First-principles data

Compound; System; Functional; Remark; Theoretical centroid of the majority-spin Mn d-derived in-gap level, measured from the valence band maximum [eV]; Theoretical bottom of the majority-spin Mn d level in the gap, above the valence band edge [eV]; Theoretical majority-spin Mn d gap-level top, E − E_VBM [eV]; Occupation of the majority-spin Mn d level in the band gap [%]; Mn site-projected fraction of the majority-channel Mn d-like gap level [%]
Mn-doped SiGe (F-43m, 7.3×10²⁰ cm⁻³, 3.12% of Ge sites substituted); ordered alloy, periodic array of neutral dopants, at the undoped r2SCAN lattice, no spin-orbit coupling; LAK on r2SCAN geometries; "not checked against measurements; its carriers are neither clearly free nor bound; the valence band edge is ill-defined"; 0.17; -0.10; 0.46; 58; 29